DFT results

| Crystal | Symmetry | Functional | Mean atomic volume [Å^3/atom] |
|---|---|---|---|
| La4Ge2Te | I-42d | r2SCAN | 30.5 |